1. Ti2RuZn [P4/mmm]: DFT (PBEsol) formation energy -0.47 eV/atom
2. tetragonal K3In2Cl5 [I4/mmm]: mBEEF calculated smallest direct gap 2.659 eV
3. tetragonal NbMoN [P4/nmm]: DFT (PBEsol) bulk modulus 312 GPa
4. Sr2RuAlO6 [Fm-3m]: r2SCAN meta-GGA (remark: not the ground state) net magnetic moment 0.30 μB/atom
5. orthorhombic ordered Al0.6In0.4As [Imm2]: r2SCAN meta-GGA lowest optical phonon at the zone centre (negative if imaginary) 52.85 cm⁻¹
6. rhombohedral gallium(II) sulfide [R-3m], uniaxial strain ∥ [11-20]: -2%: PBEsol on HSE06 bands+SOC electron mobility at 300 K (mean over directions) 86.72 cm²/(V s), electron mobility at 300 K (along the stress) 54.21 cm²/(V s), electron mobility at 300 K (across the stress, on average) 103.0 cm²/(V s), hole mobility at 300 K (mean over directions) 62.33 cm²/(V s), hole mobility at 300 K (along the stress) 15.57 cm²/(V s), hole mobility at 300 K (across the stress, on average) 85.71 cm²/(V s); vs measured: unstrained GaS (P63/mmc): electron mobility = 12 cm²/(V s) (Hall mobility), hole mobility = 80 cm²/(V s)
7. monoclinic ordered In0.25Al0.75N [Pm], under biaxial strain of +1% in the (010) plane: r2SCAN meta-GGA volume 11.7 Å³/atom
8. GeSi5 [Imm2], -2.25% uniaxial strain along [010]: GFN1-xTB (tight binding) energy relative to the unstrained cell 4.373 meV/atom, uniaxial stress, positive in tension -2.816 GPa
9. tetragonal ordered BeSe0.4Te0.6 [I-4m2]: r2SCAN meta-GGA mean electron effective mass 0.41 m_e
10. monoclinic Ba3SrHf2S8 [C2]: r2SCAN+SOC volume 30.3 Å³/atom
11. orthorhombic zinc metagermanate [Amm2]: r2SCAN meta-GGA static dielectric constant 6.5
12. orthorhombic Zn3Al5 [Cmmm]: SCAN formation energy 0.00 eV/atom
13. rhombohedral RbTlTe [R3m]: PET-OMAD-S (machine-learned potential) shear modulus (Hill average) 6.64 GPa, Young's modulus (Hill average) 17.45 GPa, elastic constant C11 21.42 GPa, elastic constant C12 12.51 GPa, elastic constant C13 11.52 GPa, elastic constant C33 27.91 GPa
14. trigonal Al3AsSb2 [P3m1], at 1 GPa: HSE06 hybrid DFT calculated band gap 1.15 eV
15. AuCu2Zn [I-4m2]: MACE-MPA-0 (machine-learned potential) elastic constant C44 54.48 GPa, Poisson's ratio (Hill average) 0.366, longitudinal speed of sound in a polycrystal 3.903 km/s, transverse speed of sound in a polycrystal 1.792 km/s, elastic Debye temperature 249.2 K
16. TaNb2 [Cmmm]: DFT-LDA density of states within about 0.2 eV of the Fermi level 1.486 states/eV per atom
17. trigonal Nb4Ta3Mo2 [P-3m1]: r2SCAN meta-GGA resistivity from phonons at 300 K (in the basal plane) 19.09 μΩ cm, resistivity from phonons at 300 K (along c) 21.57 μΩ cm, electron-phonon coupling constant λ 0.791, electrons' mean free path at 300 K 3.813 nm
18. tetragonal LiAgAl2Se4 [I-4]: DFT-LDA mean electron effective mass 0.18 m_e
19. Hf2SnVO8 [Cmm2]: PBEsol+SOC net magnetic moment 0.08 μB/atom
20. rock-salt germanium monosulfide: MACE-MPA-0 (machine-learned potential) formation energy -0.20 eV/atom; vs measured: GeS (orthorhombic, Pnma): formation enthalpy = -69 kJ/mol
21. GaAl4As4Sb [I-4m2]: r2SCAN meta-GGA mean lattice thermal conductivity at 300 K 35.85 W/(m K), lattice thermal conductivity across the c axis at 300 K 41.96 W/(m K), mean lattice thermal conductivity at 300 K with a single isotope of each element 36.45 W/(m K)
22. RbCaAt3 [P63/mmc]: r2SCAN+D3(BJ)-ATM mean electron effective mass 0.28 m_e
23. CdNSe2S [P-1]: r2SCAN meta-GGA (remark: doubtful: it includes the strain energy of another functional's geometry) energy of mixing from CdNSe3 and CdNS3 in the R-3 structure -4.912 meV/atom
24. Cs2ThBrCl4I [I4mm]: r2SCAN meta-GGA calculated band gap 4.29 eV
25. cubic SnPb3Te4 [Pm-3m]: rVV10+SOC shear modulus (Hill average) 22.42 GPa, Young's modulus (Hill average) 56.63 GPa, highest zone-centre vibration of the computed cell 78.63 cm⁻¹, energy of mixing from PbTe and SnTe in the Fm-3m structure 1.252 meV/atom, Poisson's ratio (Hill average) 0.263, longitudinal speed of sound in a polycrystal 3.077 km/s
26. cubic MnPt7 [Fm-3m]: PBEsol+DMFT (remark: not the ground state) largest lasting moment of a d shell in the paramagnet 4.176 μB, largest instantaneous moment of a d shell 4.253 μB
27. orthorhombic MoCoPt2 [Cmcm]: r2SCAN meta-GGA volume 14.3 Å³/atom
28. orthorhombic CsMgAgSe2 [Cmme]: r2SCAN+D3(BJ) lowest optical phonon at the zone centre (negative if imaginary) 22.58 cm⁻¹, mean electronic relative permittivity 4.569, long-wavelength refractive index (mean over directions) 2.138
29. ilmenite-type MnNiO3 [R-3], ε_biax = -3% in the (0001) plane, all other strains zero: HSE06+BSE binding energy of the lowest direct exciton 0.945 eV, energy of the lowest bright exciton 2.740 eV, refractive index at 589 nm with excitons 2.866
30. cubic La3YO [Pm-3m], at 2 GPa: DFT (PBEsol) density of states within about 0.2 eV of the Fermi level 0.825 states/eV per atom
31. orthorhombic Sc2HfTe4 [Cmmm]: DFT (PBEsol) bulk modulus 54 GPa
32. hexagonal Ti2CuC [P63/mmc]: MS-B86bl density of states within about 0.2 eV of the Fermi level 0.907 states/eV per atom